aqueous conversion of [Pd(C2H7NO)(H2O)2]²⁺ (square planar, singlet, ligand bound by 1 alcohol OH and 1 amine N, protonated at coordinated alcohol O) to [Pd(C2H7NO)(H2O)3]²⁺ (square planar, singlet, ligand bound by 1 amine N, protonated at alcohol O), balanced by liquid water; ligand, in any protonation state: ethanolamine | LC-ωPBE-D3(BJ)/SMD//B3LYP-D4 with no outer waters (remark: not checked against measurements) | standard Gibbs energy change at 25 °C: 13.2 kJ/mol